C4H4GaI3N2 (space group P-1), -1.6% biaxial strain in the (001) plane by rVV10 (remark: doubtful) → hole mass (harmonic mean over directions) 1.746 m_e
HfVMo2N2 (space group Amm2) by DFT (r2SCAN) → density of states within about 0.2 eV of the Fermi level 0.655 states/eV per atom
Sn3Ge12Si (space group R3m, no. 160), +1.6% isotropic strain within the (0001) plane by hybrid DFT (HSE06) → computed band gap 0.00 eV
YFeIn (space group C2/m, no. 12), external pressure of 4 GPa by hybrid DFT (HSE06) (remark: doubtful: it relaxed to a cell whose proportions differ from the given one's by over 8%) → volume 21.6 Å³/atom